DFT results

formula & space group & case & functional & remark & result \\
\hline
MgIr2Ga & P4/mmm & +1.5% biaxial strain in the (100) plane, other dimensions held & PET-OMAD-S (machine-learned potential) & - & wavenumber of the lowest-lying optical phonon at the Brillouin zone centre (negative if imaginary) 78.61 cm⁻¹ \\
CdHgSSe & R3m & - & r²SCAN & - & mass density 6.420 g/cm³; average distance from each atom to its closest neighbor 2.596 Å; a 4.263 Å; cell length c 41.80 Å; average nearest-neighbor distance at the 4-coordinate Hg site 2.607 Å \\
SnCSi & Imm2 & (001) in-plane biaxial strain of +1.2% & r²SCAN & - & volume per atom 17.4 Å³/atom \\
LaO2 & Immm & - & r²SCAN & without LO-TO splitting & highest Γ-point phonon frequency 872 cm⁻¹ \\
Cu3Mg2Sb & P-3m1 & - & GGA-PBEsol & without LO-TO splitting & highest Γ-point phonon frequency 265 cm⁻¹ \\
CuHfGeSi & P4/nmm & - & SevenNet-l3i5 (machine-learned potential) & - & polycrystalline shear modulus in the Voigt-Reuss-Hill approximation 50.65 GPa; Hill-averaged Young's modulus 134.0 GPa; elastic stiffness coefficient c11 186.8 GPa; elastic stiffness coefficient c12 97.35 GPa; elastic stiffness coefficient c13 103.5 GPa; elastic stiffness coefficient c33 157.2 GPa \\
GaAg3 & P-6m2 & - & PET-OMAD-S (machine-learned potential) & without LO-TO splitting & highest Γ-point phonon frequency 183 cm⁻¹ \\
scheelite-type BaWO4 & I41/a & started as C2/c & GGA-PBEsol & - & elastic stiffness coefficient c33 83.02 GPa; elastic stiffness coefficient c44 26.76 GPa; energy per atom referenced to the I41/a structure 0.000 meV atom⁻¹; Poisson's ratio νH in the Hill approximation 0.324; longitudinal wave velocity of the polycrystalline aggregate 3.861 km s⁻¹; transverse wave speed cT in a polycrystalline solid 1.971 km s⁻¹ \\
AgYSr2S4 & P2/m & - & GGA-PBEsol & - & incompressibility 64 GPa \\
hexagonal FeInO3 & - & under 3 GPa pressure & optPBE-vdW & not the ground state; doubtful & wavenumber of the lowest-lying optical phonon at the Brillouin zone centre (negative if imaginary) 79.20 cm⁻¹ \\
Au2Pt & P-3m1 & - & r²SCAN+rVV10 & - & volume per atom 16.5 Å³/atom \\
Sn4Ag2Pd & R-3m & - & r²SCAN+rVV10 & - & volume per atom 22.8 Å³/atom \\
CuAg2VTe4 & P-42m & - & DFT-LDA & doubtful & electron effective mass m* 1.48 mₑ \\
KYIn2Br6 & R3 & - & GGA-PBEsol & without LO-TO splitting & highest Γ-point phonon frequency 182 cm⁻¹ \\
Ba3Lu2O7 & I4/mmm & +2% biaxial strain in the (110) plane & SG4 & - & volume per atom 16.9 Å³/atom \\
MgLaRu2Ge2 & P4mm & - & GGA-PBEsol & - & E_f -0.54 eV per atom \\
ZrSn2Se6 & R-3 & (0001) in-plane biaxial strain of -1.2% & rVV10 & - & volume per atom 26.8 Å³/atom \\
Sn2AlPtBa & Imm2 & - & r²SCAN & - & volume per atom 25.4 Å³/atom \\
VAlO4 & F-43m & - & DFT-LDA & - & incompressibility 102 GPa \\
Al3Rh2Mn & P4/mmm & (001) biaxial strain, ε∥ = +1.5%, ε⊥ = 0 & HSE & - & magnetization M 0.54 μB/atom \\
Ga4Al2PSb5 & P3m1 & - & r²SCAN+SOC & - & E_f -0.26 eV per atom \\
Ca2SF2 & I4/mmm & - & HSE & - & theoretical bandgap 4.37 eV \\
Mn3CrRu4 & Im-3m & - & PBEsol+DMFT & - & highest long-lived on-site d-electron moment in the paramagnetic (PM) phase 3.046 Bohr magnetons; largest instantaneous d-shell magnetic moment 3.341 Bohr magnetons \\
Ga3CuP2S2 & P-4m2 & - & GGA-PBEsol & doubtful & static k value 12.3 \\